DFT results

dissociative electron attachment to gas-phase MnH(CO)2 yielding H⁻ and Mn(CO)2 / B2GP-PLYP-D3(BJ)//ωB97X-D3(BJ) (remark: not checked against measurements; a ground state's spin is unsure; spin-contaminated) / thermochemical threshold energy at 0 K 1.52 eV
amorphous-phase InGaZnO4, O atom (bonded to 1 In, 1 Ga and 2 Zn; 3.66 Å from the defect) at interstitial H (charge +1; as a hydroxyl; nearest metals Zn at 2.4 Å, Ga at 2.5 Å, In at 2.8 Å, In at 2.9 Å and Zn at 2.9 Å) / r2SCAN (remark: such values missed their lab check; a learned potential made the glass; includes a lasting rearrangement of the glass) / quadrupole coupling C_Q of ¹⁷O -1.85 MHz / field-gradient asymmetry η 0.71
reaction 13/3 Al(C2H5)3(g) + TiBr4(g) → Al3Ti(s) + 4/3 AlBr3(g) + 13 C2H4(g) + 13/2 H2(g) / CCSD(T) with measured sublimation enthalpies and rev-vdW-DF2's formation energy of the solid / reaction enthalpy at 298 K 8.45 eV
non-crystalline In–Ga–Zn oxide with [In]:[Ga]:[Zn] = 5:1:3, O atom (neighbours Zn at 1.98 Å (which has 4 O), In at 2.15 Å (6 O), In at 2.20 Å (6 O); 2.67 Å from the defect) at interstitial H (charge -1; as H on metal; nearest metals Zn at 1.7 Å, In at 1.8 Å, Zn at 2.6 Å, Zn at 3.1 Å and Ga at 3.2 Å) / LAK on r2SCAN geometries (remark: such values missed their lab check; a learned potential made the glass; usually not the lowest form at this charge) / quadrupole coupling C_Q of ¹⁷O 4.85 MHz / field-gradient asymmetry η 0.27
the reaction dmpd* + O* → CH3C(CH2)CHC(CH2)CH2* + OH* on Ru(10-15), dmpd: 2,4-dimethylpentadienyl / r2SCAN+rVV10//rev-vdW-DF2 (remark: not checked against measurements) / reaction energy (each species adsorbed separately) 0.27 eV
attack by H2O2, with retention of its O–O bond, that ruptures the Y–O bond of an YCl2(H2O)-OY(OH)2(H2O) cluster representing Y2O3 in aqueous medium, 1 M etchant, 3 more waters treated explicitly, bond from the metal to the incoming group forms first / ωB97M-V/SMD//B3LYP-D4 (remark: this method missed its lab check; the change with temperature is unreliable; the metal has fewer neighbors than in many solids, so may react far more easily than its film; the metal may hold too few waters; ωB97M-V's barriers on metals are below measured ones; forms with a further bridge, which can be much lower, were left out) / Gibbs energy barrier at 80 °C (largest rise from the reactants or any minimum reached first) 42.7 kJ/mol / log10 of the Eyring rate per bond in s⁻¹ (80 °C, 1 mol/L of etchant) 6.5
electron-impact fragmentation of ZrCl4(OH2) gas into the cation ZrCl3(OH2)⁺ and the atomic anion Cl⁻ / B2GP-PLYP-D3(BJ)//ωB97X-D3(BJ) (remark: not checked against measurements) / thermochemical threshold energy at 0 K 7.65 eV
Si27C18O45H54 supercell representing low-k OSG (SiCOH) with 2 terminal methyls per 3 Si, one Kr atom, saddle-point configuration at one amorphous cell's bottleneck, nearest atom 2.53 Å from the bottleneck center in the gas-free matrix, minimum penetrant–matrix distance Kr–H 2.77 Å / r2SCAN+rVV10 (remark: the glass is a bond-switching model) / Bader charge of Kr 0.01 e / largest displacement of an atom of the glass 0.86 Å / strain energy of the glass 0.18 eV